Calculated properties

Compound  Symmetry  Method  Computed excess of the least direct gap over the band gap in TASK [eV]
AlS  R3m  TASK  0.99